compound  symmetry  theory  remark  ΔE<sub>mix</sub> vs. Im-3m Sr and Im-3m Li [meV/atom]
SrLi<sub>3</sub>  Fm-3m  r2SCAN meta-GGA  doubtful: it includes the strain energy of another functional's geometry  59.15